DFT-LDA run on ReO3-type aluminium trifluoride, (001) biaxial strain, ε∥ = +2%, ε⊥ = 0 finished: theoretical Eg^dir = 8.042 eV; vs experiment: unstrained AlF3 (R-3c): band gap 11.0 eV (approximate value)
rVV10 run on MnNBr (space group P-6m2) (remark: not the ground state) finished: atomic volume = 18.9 A^3/atom
MACE-MPA-0 (machine-learned potential) run on MgPbGe2N4 (space group Cm), at 2.5 GPa finished: atomic volume = 13.8 A^3/atom
HSE06@PBE run on SnPbSSe, sheet, +0.75% biaxial strain in its plane (remark: doubtful) finished: VBM depth below vacuum = 3.82 eV